Computed values

crystal  space group  system  method  remark  result
tetragonal Hf2Si2W(100) surface  P4/mbm, #127  13.2 Å slab  DFT-HSE06  doubtful: it includes the strain energy of another functional's geometry  surface energy γ 2.84 J m⁻²
O2Ti(B)  C2/m, #12  Pd substituting for Ti (Pd_Ti) (5-fold site), 1 out of 12  DFT-r2SCAN  -  substitution energy 9.51 eV
cubic BCa2Rh6(111) surface  Fm-3m, #225  14.0 Å slab  DFT-HSE06  -  calculated E_g 0.00 eV
tetragonal CrGeO4  I4_1md, #109  -  DFT-PBEsol  -  cell volume per atom 9.4 Å3/atom
trigonal O5Sc2Zn2  P-3m1, #164  -  DFT-HSE06  -  calculated E_g 4.32 eV
tetragonal Al3Nb2Ru6Ti  I4/mmm, #139  neutral Ru vacancy (V_Ru) (next to 4 Al and 4 Nb), 24-atom supercell  LDA (VWN)  -  electronic DOS in a window of about ±0.4 eV centered on the Fermi energy 0.417 states/eV per atom
CoPTe  P213  (001) surface, 8.6 Å film  DFT-r2SCAN  -  ⟨d_NN⟩ 2.292 Å; slab thickness between the outermost nuclei 7.424 Å; minimum interatomic distance 2.149 Å
Ag3Pd4  -  film with its surfaces parallel to the (101) planes, roughly 8 Å in thickness, a {771} face of the cubic parent, outermost silver substituted with magnesium  DFT-r2SCAN  -  work function Φ 4.23 eV